Calculated properties

quartz-type GeO₂, N–P defect pair (NO–PGe), charge 0 / r2SCAN (remark: such values missed their lab check) / initial-state contribution to the O 1s XPS binding-energy shift from the pristine crystal, averaged over 2 atoms 2.0 Å from the defect centre 0.47 eV / initial-state O 1s BE shift vs. pristine bulk (one atom, 2.1 Å from defect center) 0.49 eV / initial-state Ge 2p BE shift vs. pristine bulk (one atom, 2.3 Å from defect center) -0.50 eV / initial-state Ge 2p BE shift vs. pristine bulk (one atom, 3.0 Å from defect center) 0.29 eV / initial-state O 1s BE shift vs. pristine bulk (one atom, 3.0 Å from defect center) -0.37 eV / initial-state O 1s ΔBE referenced to the defect-free host (1 atom, distance to defect center 3.3 Å, algebraic minimum over 2 nonequivalent sites at that distance) -0.14 eV
atomic Cl adsorbed on the Al-terminated (110) surface of D0₂₃ ZrAl₃, 1.47 nm² cell / r²SCAN+rVV10//rev-vdW-DF2 (remark: not checked against measurements) / mean reaction energy per adsorbate for forming the adlayer from Cl₂(g), at 9.5 nm⁻² -2.40 eV / mean reaction energy per adsorbate for forming the adlayer from Cl₂(g), at 10.2 nm⁻² -2.36 eV
hydroxylated α-cristobalite SiO₂(101) (single silanols, 4.9 OH/nm²), C atom (in C6H14NSi; bonded to 3 H and Si; one of 2 alike) of the adsorbed product of the step O-H* + SiMe3(NC4H8) → O-SiMe2(NC4H8)* + CH4, coverage 0.61 per nm² / r²SCAN ΔSCF on r²SCAN+rVV10 geometries (remark: not checked against measurements; the product may have lower forms) / core-level C 1s binding-energy shift (relative to C bonded to 3 H and Si in gaseous SiMe3(NC4H8)) 0.35 eV
bare 4H-SiC(11-20), O atom (bonded to C, and to Si of the surface) of intact adsorbed acetylacetone (enol), coverage 0.93 per nm² / PBEsol ΔSCF on r²SCAN+rVV10 geometries (remark: not checked against measurements; at best metastable, as a reacted form is lower) / O 1s XPS chemical shift from O bound to C in gas-phase acetylacetone (Hacac) -0.69 eV
a Si dangling bond (backed by three O) with added H near the interface of SiO2 on Si(110) (model 2), 3.5 Å into the amorphous SiO2 from interface 1 / r2SCAN (remark: one site in one model; a lower structure may be missing; the same calculation in HSE06 missed its lab check) / ΔE_pass (molecular H₂ reference, E_F at Si midgap, negative if exothermic) -1.77 eV
monoclinic ZrO₂, Y–vacancy defect pair (YZr–VO), charge 0, spin 1/2, on the O site with 3 Zr at a mean 2.09 Å, about C1 symmetry, nucleus: Zr with 6 O at 2.04 to 2.26 Å, with the most spin / r²SCAN on HSE06 geometries (remark: hardly checked against measurements for such a metal; much of the isotropic part may be the PAW potential's error; the isotropic part is numerically unsure by about 3 MHz; the orbital term is left out, and may be large; the isotropic part lacks core polarization; in a test radical the isotropic part was over 25% off the all-electron value) / ⁹¹Zr Fermi contact term A_iso -84.9 MHz
gaseous NbF5(OMe2), name: (dimethyl ether)pentafluoroniobium / G0W0@ωB97X-D3(BJ)//ωB97X-D3(BJ) (remark: not checked against measurements) / binding energy of occupied level 1 counted down from the HOMO, degenerate levels counted once 12.2 eV / binding energy of occupied level 2 counted down from the HOMO, degenerate levels counted once 14.0 eV / binding energy of occupied level 3 counted down from the HOMO, degenerate levels counted once 14.1 eV / binding energy of occupied level 4 counted down from the HOMO, degenerate levels counted once 14.5 eV / binding energy of occupied level 5 counted down from the HOMO, degenerate levels counted once 14.6 eV / binding energy of occupied level 6 counted down from the HOMO, degenerate levels counted once 14.7 eV
reaction Al(iPr-amd)I2* → AlI2* + iPr-amd* on Al/Cu-terminated η2-CuAl(001) (axes b < c < a), iPr-amd: N,N'-diisopropylacetamidinate / harmonic transition-state theory on optB88-vdW//rev-vdW-DF2 (remark: the same calculation in rev-vdW-DF2 missed its lab check on barriers) / log10 of the forward rate coefficient in s⁻¹ at 200 °C 8.4 / log10 of the forward rate coefficient in s⁻¹ at 300 °C 9.1 / log10 of the forward rate coefficient in s⁻¹ at 400 °C 9.6 / log10 of the site-normalized backward rate constant in s⁻¹ at unit coverages, 300 °C 7.2 / reactive sticking coefficient at 300 °C (log10) 0.0